DFT results

Q: What does r²SCAN give for AlN4Sc3 in No. 221 (under an applied pressure of 20 GPa)?
A: The cell length a is 4.308 Å, the crystallographic density Dx is 4.524 g/cm^3, the mean NN distance is 2.154 Å, the shortest bond length from Sc to its first coordination sphere is 2.154 Å, the first-shell Sc bond distance (max.) is 2.154 Å and the ΔV/V is -7.480 %.

Task: estimate the r²SCAN result for CuIr2Nb in No. 123.
Answer: cell length a 3.983 Å, c-axis length 3.621 Å, crystallographic density Dx 15.64 g/cm^3 and mean NN distance 2.691 Å

Task: estimate the HSE result for CdS3Te2Zn4 in No. 160 ((11-20) biaxial strain, ε = +1.5%).
Answer: cell length a 4.142 Å, c-axis length 51.18 Å, crystallographic density Dx 4.816 g/cm^3, mean NN distance 2.437 Å, shortest bond length from Zn to its first coordination sphere 2.348 Å and first-shell Zn bond distance (max.) 2.680 Å

Q: What does r²SCAN give for hafnium dioxide in No. 29 ((001) biaxial strain, ε = -1%)?
A: The cell length a is 5.194 Å, the lattice constant b is 4.980 Å, the c-axis length is 5.091 Å, the crystallographic density Dx is 10.62 g/cm^3, the mean NN distance is 2.052 Å and the shortest bond length from Hf to its first coordination sphere is 2.022 Å.
As measured, unstrained HfO2 (tetragonal, P42/nmc) has a density of 10.01 g/cm³ (theoretical density).

Task: estimate the r²SCAN result for Ruddlesden-Popper Sr2TiO4 in I4/mmm.
Answer: cell length a 3.894 Å, c-axis length 12.61 Å, crystallographic density Dx 4.985 g/cm^3, mean NN distance 2.113 Å, shortest bond length from Ti to its first coordination sphere 1.947 Å and first-shell Ti bond distance (max.) 1.991 Å
When it is measured, a = 3.886, c = 12.592 Å (tetragonal layered perovskite, reference powder diffraction card, X-ray diffraction) and the density is 4.7 g/cm³.

Task: estimate the HSE result for Cd3STe3Zn in No. 25.
Answer: cell length a 4.409 Å, lattice constant b 8.996 Å, c-axis length 6.235 Å, crystallographic density Dx 5.489 g/cm^3, mean NN distance 2.633 Å and shortest bond length from S to its first coordination sphere 2.503 Å

Q: What does HSE give for Cl3K2Tl in No. 71?
A: The cell length a is 4.523 Å, the lattice constant b is 6.399 Å, the c-axis length is 13.61 Å, the crystallographic density Dx is 3.278 g/cm^3, the mean NN distance is 3.175 Å and the shortest bond length from Tl to its first coordination sphere is 3.200 Å.

Q: What does r²SCAN give for Ag2AlBS4 in No. 82 ((001) biaxial strain, ε = -0.75%)?
A: The cell length a is 5.548 Å, the c-axis length is 9.649 Å, the crystallographic density Dx is 4.269 g/cm^3, the mean NN distance is 2.133 Å, the shortest bond length from Al to its first coordination sphere is 2.263 Å and the first-shell Al bond distance (max.) is 2.263 Å.